r²SCAN run on ZrTi2NbN4 in P2/m finished: zirconium 4d density of states at the Fermi energy per eV per zirconium atom = 0.38, titanium 3d density of states at the Fermi energy per eV per titanium atom = 0.75, niobium 4d density of states at the Fermi energy per eV per niobium atom = 0.87, nitrogen 2p density of states at the Fermi energy per eV per nitrogen atom = 0.13
r2SCAN+rVV10 run on Y6NiBi2 in P-62m finished: mean atomic volume = 28 Å³/atom
r²SCAN run on Ti8C3O3N in R-3m finished: volume-normalised absorption cross-section of a small spherical particle in water over 400–700 nm = 28 μm²/μm³, volume-normalised absorption cross-section of a small spherical particle in water over 700–1350 nm = 5.3 μm²/μm³
r2SCAN+U run on NaFeV2O7 in C2 finished: ΔHf = -2.2 eV/atom